In-site As near the Al₂O₃/InAs(001) interface with indium-terminated InAs, 6.8 Å into the InAs from interface 1, the upper cation-terminated (001) face of InAs against Al2O3, at a site bonded to 4 As | HSE06 (remark: one site in one model; one charge is only metastable; this method missed its lab check; includes rebonding) | vertical level above valence band of InAs (charge +2 to +1) 0.55 eV | relaxation energy after the vertical transition (charge +2 to +1) 0.08 eV | vertical level above valence band of InAs (charge +1 to +2) 0.04 eV | relaxation energy after the vertical transition (charge +1 to +2) 0.43 eV | mass-weighted displacement ΔQ between the charge states (+2/+1) 8.1 amu^½ Å